We ran r²SCAN+rVV10 on one V atom on free-standing monolayer h-BN with a six-atom hole (one ring) whose 6 rim atoms each carry one H (remark: not checked against measurements) and found that its out-of-plane migration barrier through the layer from the landing site is 0.58 eV.
We ran r²SCAN+rVV10 on single-layer GaSe capped with an antiparallel ZrSe2 monolayer in the AbbA CbA arrangement (bottom-up stacking notation, uppercase anions, strained into a commensurate 1×1 cell) (remark: not checked against measurements) and found that its VBM relative to the vacuum level above (at 0.18 of the way from Γ to K) is -5.948 eV, its VBM weight on layer 1 from the bottom is 81 %, its VBM weight on layer 2 from the bottom is 19 %, its M-point conduction-band minimum (CBM) measured from the upper-surface vacuum level is -5.206 eV, its layer 1 character of the conduction-band minimum (bottom layer = 1) is 1 % and its layer 2 character of the conduction-band minimum (bottom layer = 1) is 99 %.